GLLB-SC predicts that HgMg2Se2Te (space group Cmc21) (remark: doubtful) has a CBM effective mass of 0.21 m_0.
r2SCAN+D3(BJ) predicts that ordered Mg0.5Zn0.125Cd0.375Te (space group C2) has a CBM effective mass of 0.16 m_0.
PBEsol gives ordered OsSbTe0.5S0.5 (space group P-1) a CBM effective mass of 0.50 m_0.
rev-vdW-DF2 predicts that Hf2S9SeSn3 (space group Cm) has a CBM effective mass of 0.51 m_0.
r2SCAN predicts that BiCsMg (space group P4/nmm) has a CBM effective mass of 0.12 m_0.
r2SCAN+rVV10 gives As2MgP2 (space group P21/c) a CBM effective mass of 0.37 m_0.
optB88-vdW gives LaNbO8TaY (space group C2) a CBM effective mass of 3.01 m_0.
r2SCAN gives Mg2N4SiTi (space group Pmn21) a CBM effective mass of 1.50 m_0.
HSE06+D3 gives a 2D sheet of ordered ZrSnS3.5Se0.5 (space group Pm) (layer count 1) a CBM effective mass of 0.33 m_0.
r2SCAN gives ordered Cd0.5Hg0.5Te0.125S0.875 (space group P1) a CBM effective mass of 0.06 m_0.
PBEsol+D3(BJ) gives BMg3N3 (space group P63/m) a CBM effective mass of 0.32 m_0.
PBEsol gives ordered CsK0.5Rb0.5Te0.5Se2.5 (space group Cm) a CBM effective mass of 0.58 m_0.
r2SCAN gives ordered LiGaSe0.5S1.5 (space group C2) a CBM effective mass of 0.35 m_0.
r2SCAN+SOC gives ordered Mg0.2Zn0.8S0.8Se0.2 (space group Imm2) a CBM effective mass of 0.19 m_0.
r2SCAN gives PbO (space group P63mc) a CBM effective mass of 0.54 m_0.
vdW-DF2 predicts that AuSbTe (space group C2/c) has a CBM effective mass of 0.15 m_0.
r2SCAN gives CdPb2Se3 (space group P-3m1) a CBM effective mass of 0.23 m_0.
HSEsol predicts that LaNa2SbTe4 (space group P2/m) (remark: doubtful) has a CBM effective mass of 0.22 m_0.
r2SCAN predicts that ordered Zn0.5Hg0.5Se0.5Te0.5 (space group C2) has a CBM effective mass of 0.04 m_0.
r2SCAN predicts that ordered Cs1.5K0.5AuP (space group Pm) has a CBM effective mass of 0.43 m_0.
r2SCAN gives Br4Cl2PdTl2 (space group I4/mmm) a CBM effective mass of 0.47 m_0.
PBEsol predicts that BaO8PbSrV2 (space group R3m) has a CBM effective mass of 1.04 m_0.
r2SCAN+SOC predicts that CdCsF5K2 (space group Immm) has a CBM effective mass of 0.54 m_0.
LDA gives ordered Cd0.25Zn0.75S0.25Te0.75 (space group Amm2) a CBM effective mass of 0.09 m_0.
rVV10 predicts that Mo2S3Te (space group C2/m) (remark: doubtful) has a CBM effective mass of 0.85 m_0.
rVV10 predicts that a sheet of LaAt3 (space group Cmcm) (1 layer) has a CBM effective mass of 1.70 m_0.
r2SCAN+rVV10 gives SrCaNi4F12 (space group C2/m) (remark: doubtful) a CBM effective mass of 6.30 m_0.
HISS predicts that IrO4Rb4 (space group I4/m) (remark: not the ground state; doubtful) has a CBM effective mass of 3.25 m_0.
MGGAC gives a 2D sheet of CdI2-type CaI2 (2L) a CBM effective mass of 0.62 m_0.
AM05 predicts that In2AlGaSe4 (space group Pm) has a CBM effective mass of 0.24 m_0.
r2SCAN gives CdSe2Tl2 (space group Pbam) a CBM effective mass of 0.31 m_0.
HSE06+D3 gives a 2D sheet of S3Ti (space group Cmcm) (3L) a CBM effective mass of 0.55 m_0.